With a mean-field microkinetic model on rev-vdW-DF2 (worse than guessing on published processes), we obtain for thermal-mode ALD of NbSi2, step 1 NbBr5, step 2 SiCl4, step 3 H2, on the Si-terminated NbSi2(10-12) growth surface (doses: 10 Pa for 2 s then 100 Pa for 10 s then 100 Pa for 10 s, with 5 s purges) (remark: this model missed its lab check; some by-products' volatility is assumed; saturation is unsure, as dense layers rebuild the surface; no growth of NbSi2, with solid Nb3Br8 favoured; that may be false, as this functional puts deposition too far uphill) a net Nb atom uptake per ALD cycle at 100 °C of -0.067 atoms/nm² and a net Si atom uptake per ALD cycle at 100 °C of -0.13 atoms/nm².